Pd₆PH₂ (P222₁) by linear response in r2SCAN → electron-phonon coupling λ 0.33
TiAs₂Se₂ (R3̄m), spin-orbit: if heavy by linear response in r2SCAN (remark: relaxed again to a c axis 7% longer than its try's) → electron-phonon coupling λ 0.25
Li₂ScTiB₆ (P6̄m2) by linear response in PBEsol → electron-phonon coupling λ 0.38
Ti3Nb2C3N2 (P63mc) by linear response in r2SCAN → electron-phonon coupling λ 0.59
Zr2Nb4In (Cmmm) by linear response in r2SCAN → electron-phonon coupling λ 1.65
Be₄Si₂C₅ (P3̄m1) by linear response in r2SCAN → electron-phonon coupling λ 0.63
Mg₄B₇F (P3̄m1) by linear response in r2SCAN → electron-phonon coupling λ 0.66
Hf₄NbN₅ (I4/m) by linear response in PBEsol → electron-phonon coupling λ 0.72
Li₂MgB₄ (R3̄m), spin-orbit: if heavy by linear response in r2SCAN → electron-phonon coupling λ 0.58
Zr3ON3 (I-43m), spin-orbit: if heavy by linear response in r2SCAN → electron-phonon coupling λ 0.70
NbBe₂C₂ (P6₃/mmc), spin-orbit: if heavy by linear response in r2SCAN → electron-phonon coupling λ 1.22
HgMo₆S₈ Chevrel phase by linear response in r2SCAN → electron-phonon coupling λ 1.93
CsSi2 (P-3m1), spin-orbit: if heavy by linear response in r2SCAN → electron-phonon coupling λ 0.51
Li₃PtGe₂ (I4₁/amd) by linear response in PBEsol → electron-phonon coupling λ 0.48
Cu₅AgBe₃Al (P4mm), spin-orbit: if heavy by linear response in r2SCAN → electron-phonon coupling λ 0.27
Y2BC (C2/m), spin-orbit: if heavy by linear response in r2SCAN → electron-phonon coupling λ 0.30
Pd₂PbBi₄ (I4/mmm) by linear response in PBEsol → electron-phonon coupling λ 0.95
ordered BaAlGe₀.₇₅Si₀.₂₅ (P6₃/mmc) by linear response in r2SCAN → electron-phonon coupling λ 0.92
Ho2Cu2In (P4/mbm) by linear response in r2SCAN → electron-phonon coupling λ 0.57
Ta₂V₃Ge (R3̄m) by linear response in r2SCAN → electron-phonon coupling λ 0.68
HoTaC2 (R-3m) by linear response in r2SCAN → electron-phonon coupling λ 0.34
Sc₃O₂S₂ (R3̄m), spin-orbit: if heavy by linear response in r2SCAN → electron-phonon coupling λ 1.03
Ti₂NbO (P2₁), spin-orbit: if heavy by linear response in r2SCAN → electron-phonon coupling λ 0.42
SrPbSn2 (R-3m) by linear response in r2SCAN → electron-phonon coupling λ 0.87